Relaxed structures from a DFT study of CF2 adsorbed on fluorinated MgO(111), with 13.1 bridging F per nm²

They can include metastable forms and reference structures, such as a clean host or a free molecule. Learned potentials proposed many of the starting structures, and made any amorphous part.

A slab (CF26Mg36O24), relaxed in r2SCAN+rVV10 with the first 24 atoms held:
87
Lattice="10.2758 0 0 -5.1379 8.8991 0 0 0 24" pbc="T T F"
F 3.424 0.003 5
F 8.561 0.003 5
F 0.855 1.486 5
F 5.992 1.486 5
F -1.715 2.969 5
F 3.424 2.969 5
F 0.855 4.452 5
F 5.992 4.452 5
F -1.714 5.936 5
F 3.424 5.936 5
F -4.283 7.419 5
F 0.855 7.419 5
Mg -0.002 0.003 5.961
Mg 5.136 0.003 5.961
Mg 2.567 1.486 5.961
Mg 7.705 1.486 5.961
Mg -0.002 2.969 5.961
Mg 5.136 2.969 5.961
Mg -2.571 4.452 5.961
Mg 2.567 4.452 5.961
Mg -0.002 5.936 5.961
Mg 5.136 5.936 5.961
Mg -2.571 7.419 5.961
Mg 2.567 7.419 5.961
O 1.711 0.003 7.176
O 6.849 0.003 7.177
O -0.858 1.486 7.177
O 4.28 1.486 7.177
O 1.711 2.969 7.177
O 6.849 2.969 7.177
O -0.858 4.452 7.177
O 4.28 4.452 7.177
O -3.427 5.935 7.177
O 1.711 5.936 7.177
O -0.858 7.419 7.176
O 4.28 7.419 7.177
Mg 3.423 0.003 8.386
Mg 8.561 0.003 8.389
Mg 0.854 1.487 8.387
Mg 5.992 1.486 8.389
Mg -1.715 2.969 8.389
Mg 3.424 2.97 8.389
Mg 0.854 4.452 8.389
Mg 5.992 4.452 8.39
Mg -1.715 5.935 8.388
Mg 3.423 5.935 8.389
Mg 0.855 7.419 8.387
Mg 5.992 7.418 8.388
O -0.002 0.003 9.599
O 5.136 0.003 9.599
O 2.567 1.486 9.599
O 7.705 1.486 9.601
O -0.002 2.969 9.6
O 5.136 2.969 9.6
O -2.571 4.453 9.601
O 2.567 4.452 9.601
O -0.002 5.936 9.599
O 5.136 5.936 9.601
O -2.571 7.419 9.598
O 2.567 7.419 9.6
Mg 1.709 0.005 10.807
Mg 6.849 0.003 10.817
Mg -0.858 1.486 10.817
Mg 4.279 1.486 10.816
Mg 1.71 2.97 10.817
Mg 6.848 2.969 10.818
Mg -0.859 4.453 10.817
Mg 4.279 4.452 10.818
Mg 1.711 5.936 10.817
Mg 6.848 5.934 10.819
Mg -0.856 7.419 10.807
Mg 4.28 7.419 10.817
F 8.562 0.003 11.776
F 0.856 1.484 11.776
F 5.991 1.484 11.777
F -1.714 2.969 11.776
F 3.422 2.967 11.777
F 0.854 4.453 11.776
F 5.991 4.451 11.775
F -1.712 5.941 11.774
F 3.423 5.936 11.776
F -4.28 7.424 11.774
F 0.852 7.419 11.776
F -1.718 8.897 11.776
C -2.661 7.316 14.443
F -1.368 7.488 14.409
F -3.154 8.524 14.4

A slab (CF26Mg36O24), relaxed in r2SCAN+rVV10 with the first 24 atoms held:
87
Lattice="10.2758 0 0 -5.1379 8.8991 0 0 0 24" pbc="T T F"
F 3.424 0.003 5
F 8.561 0.003 5
F 0.855 1.486 5
F 5.992 1.486 5
F -1.715 2.969 5
F 3.424 2.969 5
F 0.855 4.452 5
F 5.992 4.452 5
F -1.714 5.936 5
F 3.424 5.936 5
F -4.283 7.419 5
F 0.855 7.419 5
Mg -0.002 0.003 5.961
Mg 5.136 0.003 5.961
Mg 2.567 1.486 5.961
Mg 7.705 1.486 5.961
Mg -0.002 2.969 5.961
Mg 5.136 2.969 5.961
Mg -2.571 4.452 5.961
Mg 2.567 4.452 5.961
Mg -0.002 5.936 5.961
Mg 5.136 5.936 5.961
Mg -2.571 7.419 5.961
Mg 2.567 7.419 5.961
O 1.711 0.003 7.177
O 6.848 0.003 7.177
O -0.858 1.486 7.176
O 4.279 1.486 7.177
O 1.711 2.969 7.177
O 6.849 2.969 7.176
O -0.858 4.452 7.177
O 4.28 4.453 7.177
O -3.427 5.936 7.176
O 1.711 5.936 7.177
O -0.858 7.419 7.177
O 4.28 7.419 7.177
Mg 3.424 0.003 8.388
Mg 8.56 0.002 8.386
Mg 0.855 1.487 8.388
Mg 5.992 1.486 8.388
Mg -1.715 2.97 8.387
Mg 3.424 2.97 8.39
Mg 0.855 4.452 8.39
Mg 5.992 4.452 8.388
Mg -1.714 5.936 8.388
Mg 3.423 5.935 8.389
Mg -4.284 7.418 8.387
Mg 0.854 7.418 8.389
O -0.002 0.003 9.598
O 5.136 0.003 9.6
O 2.565 1.485 9.602
O 7.705 1.486 9.598
O -0.001 2.968 9.6
O 5.138 2.969 9.598
O -2.571 4.452 9.6
O 2.567 4.453 9.601
O -0.002 5.936 9.6
O 5.136 5.936 9.6
O -2.571 7.419 9.599
O 2.567 7.419 9.6
Mg 1.712 0 10.809
Mg 6.848 0.002 10.815
Mg 4.281 1.485 10.817
Mg 9.412 1.486 10.804
Mg 1.714 2.973 10.823
Mg 6.848 2.97 10.815
Mg -0.86 4.452 10.815
Mg 4.281 4.453 10.818
Mg -3.427 5.936 10.816
Mg 1.71 5.935 10.819
Mg -0.858 7.418 10.817
Mg 4.28 7.419 10.816
F 3.42 0.003 11.777
F 8.563 0.005 11.775
F 0.846 1.48 11.777
F 5.995 1.485 11.776
F -1.714 2.966 11.775
F 3.431 2.968 11.769
F 0.848 4.453 11.775
F 5.994 4.453 11.776
F -1.716 5.936 11.776
F 3.424 5.938 11.776
F -4.283 7.422 11.777
F 0.854 7.419 11.777
C 1.204 2.375 14.327
F -0.06 2.702 14.321
F 1.218 1.124 14.696

A slab (CF26Mg36O24), relaxed in r2SCAN+rVV10 with the first 24 atoms held:
87
Lattice="10.2758 0 0 -5.1379 8.8991 0 0 0 24" pbc="T T F"
F 3.424 0.003 5
F 8.561 0.003 5
F 0.855 1.486 5
F 5.992 1.486 5
F -1.715 2.969 5
F 3.424 2.969 5
F 0.855 4.452 5
F 5.992 4.452 5
F -1.714 5.936 5
F 3.424 5.936 5
F -4.283 7.419 5
F 0.855 7.419 5
Mg -0.002 0.003 5.961
Mg 5.136 0.003 5.961
Mg 2.567 1.486 5.961
Mg 7.705 1.486 5.961
Mg -0.002 2.969 5.961
Mg 5.136 2.969 5.961
Mg -2.571 4.452 5.961
Mg 2.567 4.452 5.961
Mg -0.002 5.936 5.961
Mg 5.136 5.936 5.961
Mg -2.571 7.419 5.961
Mg 2.567 7.419 5.961
O 1.711 0.003 7.177
O 6.849 0.003 7.177
O -0.858 1.486 7.177
O 4.28 1.486 7.177
O 1.711 2.969 7.177
O 6.849 2.969 7.177
O -0.858 4.452 7.177
O 4.28 4.453 7.177
O -3.427 5.936 7.177
O 1.711 5.936 7.177
O -0.858 7.419 7.177
O 4.28 7.419 7.177
Mg 3.424 0.002 8.387
Mg 8.561 0.003 8.389
Mg 0.854 1.487 8.387
Mg 5.993 1.486 8.387
Mg -1.715 2.97 8.389
Mg 3.423 2.97 8.387
Mg 0.854 4.453 8.389
Mg 5.992 4.453 8.389
Mg -1.715 5.935 8.389
Mg 3.423 5.936 8.389
Mg 0.855 7.418 8.389
Mg 5.992 7.418 8.388
O -0.002 0.003 9.599
O 5.135 0.003 9.6
O 2.567 1.486 9.598
O 7.705 1.486 9.6
O -0.002 2.969 9.6
O 5.136 2.97 9.599
O -2.571 4.452 9.6
O 2.568 4.452 9.601
O -0.001 5.935 9.6
O 5.136 5.936 9.601
O -2.571 7.42 9.6
O 2.567 7.419 9.601
Mg 1.707 0.003 10.808
Mg 6.849 0.003 10.817
Mg -0.858 1.486 10.817
Mg 4.282 1.49 10.806
Mg 1.711 2.969 10.817
Mg 6.849 2.97 10.817
Mg -0.858 4.452 10.819
Mg 4.279 4.452 10.817
Mg -3.427 5.935 10.818
Mg 1.71 5.936 10.819
Mg -0.857 7.415 10.816
Mg 4.28 7.419 10.817
F 3.422 0.007 11.772
F 8.562 0.003 11.776
F 0.857 1.484 11.776
F 5.989 1.486 11.775
F 3.424 2.965 11.777
F 8.561 2.968 11.777
F 0.855 4.451 11.776
F 5.991 4.451 11.776
F -1.716 5.935 11.772
F 3.424 5.935 11.777
F -4.282 7.422 11.776
F 0.854 7.422 11.776
F 4.464 0.617 14.414
F 2.445 0.187 14.494
C -1.517 8.519 14.454

A slab (CF26Mg36O24), relaxed in r2SCAN+rVV10 with the first 24 atoms held:
87
Lattice="10.2758 0 0 -5.1379 8.8991 0 0 0 24" pbc="T T F"
F 3.424 0.003 5
F 8.561 0.003 5
F 0.855 1.486 5
F 5.992 1.486 5
F -1.715 2.969 5
F 3.424 2.969 5
F 0.855 4.452 5
F 5.992 4.452 5
F -1.714 5.936 5
F 3.424 5.936 5
F -4.283 7.419 5
F 0.855 7.419 5
Mg -0.002 0.003 5.961
Mg 5.136 0.003 5.961
Mg 2.567 1.486 5.961
Mg 7.705 1.486 5.961
Mg -0.002 2.969 5.961
Mg 5.136 2.969 5.961
Mg -2.571 4.452 5.961
Mg 2.567 4.452 5.961
Mg -0.002 5.936 5.961
Mg 5.136 5.936 5.961
Mg -2.571 7.419 5.961
Mg 2.567 7.419 5.961
O 1.711 0.003 7.177
O 6.849 0.003 7.177
O -0.858 1.486 7.177
O 4.28 1.486 7.177
O 1.711 2.969 7.177
O 6.849 2.969 7.177
O -0.858 4.452 7.177
O 4.28 4.452 7.176
O -3.427 5.936 7.177
O 1.711 5.936 7.177
O -0.858 7.419 7.177
O 4.28 7.419 7.176
Mg 3.424 0.003 8.389
Mg 8.561 0.004 8.387
Mg 0.854 1.486 8.389
Mg 5.992 1.486 8.389
Mg -1.714 2.97 8.389
Mg 3.423 2.968 8.387
Mg 0.854 4.452 8.389
Mg 5.993 4.453 8.388
Mg -1.714 5.936 8.389
Mg 3.423 5.936 8.386
Mg -4.283 7.419 8.388
Mg 0.854 7.419 8.389
O -0.002 0.003 9.599
O 5.136 0.003 9.601
O 2.567 1.486 9.6
O 7.705 1.486 9.6
O -0.002 2.969 9.601
O 5.136 2.969 9.599
O -2.571 4.452 9.601
O 2.567 4.453 9.599
O -0.001 5.935 9.6
O 5.136 5.936 9.598
O -2.571 7.419 9.601
O 2.567 7.418 9.599
Mg 1.711 0.003 10.817
Mg 6.849 0.003 10.817
Mg -0.858 1.486 10.817
Mg 4.279 1.486 10.817
Mg 1.711 2.969 10.817
Mg 6.849 2.969 10.817
Mg -0.858 4.452 10.818
Mg 4.278 4.45 10.807
Mg -3.425 5.936 10.819
Mg 1.711 5.935 10.816
Mg -0.858 7.419 10.818
Mg 4.278 7.421 10.807
F 3.423 0.003 11.776
F 8.562 0 11.776
F 0.854 1.486 11.776
F 5.992 1.487 11.776
F 3.424 2.971 11.776
F 8.561 2.969 11.776
F 0.857 4.453 11.777
F 5.986 4.453 11.774
F -1.713 5.936 11.775
F 3.43 5.935 11.776
F 0.857 7.418 11.777
F 5.986 7.418 11.774
F 4.495 4.875 14.396
C 5.291 5.909 14.438
F 4.49 6.939 14.405

A slab (CF26Mg36O24), relaxed in r2SCAN+rVV10 with the first 24 atoms held:
87
Lattice="10.2758 0 0 -5.1379 8.8991 0 0 0 24" pbc="T T F"
F 3.424 0.003 5
F 8.561 0.003 5
F 0.855 1.486 5
F 5.992 1.486 5
F -1.715 2.969 5
F 3.424 2.969 5
F 0.855 4.452 5
F 5.992 4.452 5
F -1.714 5.936 5
F 3.424 5.936 5
F -4.283 7.419 5
F 0.855 7.419 5
Mg -0.002 0.003 5.961
Mg 5.136 0.003 5.961
Mg 2.567 1.486 5.961
Mg 7.705 1.486 5.961
Mg -0.002 2.969 5.961
Mg 5.136 2.969 5.961
Mg -2.571 4.452 5.961
Mg 2.567 4.452 5.961
Mg -0.002 5.936 5.961
Mg 5.136 5.936 5.961
Mg -2.571 7.419 5.961
Mg 2.567 7.419 5.961
O 1.711 0.003 7.176
O 6.849 0.003 7.177
O -0.858 1.486 7.177
O 4.28 1.486 7.177
O 1.711 2.969 7.177
O 6.849 2.969 7.177
O -0.858 4.452 7.177
O 4.28 4.452 7.177
O -3.427 5.935 7.177
O 1.711 5.936 7.177
O -0.858 7.419 7.177
O 4.28 7.419 7.177
Mg 3.423 0.004 8.387
Mg 8.562 0.003 8.39
Mg 0.854 1.486 8.389
Mg 5.993 1.486 8.389
Mg -1.715 2.969 8.389
Mg 3.424 2.969 8.388
Mg 0.854 4.452 8.387
Mg 5.992 4.452 8.389
Mg -1.715 5.935 8.387
Mg 3.424 5.936 8.388
Mg -4.284 7.419 8.388
Mg 0.855 7.42 8.388
O -0.001 0.003 9.599
O 5.137 0.002 9.601
O 2.567 1.486 9.6
O 7.705 1.487 9.601
O -0.001 2.97 9.6
O 5.136 2.97 9.6
O -2.571 4.453 9.6
O 2.567 4.452 9.599
O -0.002 5.936 9.599
O 5.136 5.935 9.6
O -2.571 7.418 9.598
O 2.566 7.418 9.601
Mg 1.71 0.003 10.816
Mg 6.852 0.006 10.82
Mg -0.857 1.487 10.819
Mg 4.279 1.486 10.816
Mg 1.711 2.97 10.816
Mg 6.848 2.969 10.819
Mg -0.858 4.453 10.816
Mg 4.28 4.452 10.817
Mg -3.427 5.935 10.816
Mg 1.713 5.932 10.809
Mg -0.863 7.419 10.807
Mg 4.281 7.418 10.816
F 3.424 0 11.775
F 8.567 0.001 11.77
F 0.857 1.487 11.776
F 5.988 1.486 11.775
F -1.714 2.971 11.776
F 3.423 2.97 11.776
F 0.855 4.455 11.776
F 5.992 4.453 11.777
F -1.712 5.938 11.776
F 3.42 5.936 11.777
F -4.282 7.418 11.776
F 0.85 7.414 11.777
C 1.204 8.26 14.357
F -0.081 8.494 14.364
F 1.309 6.998 14.674
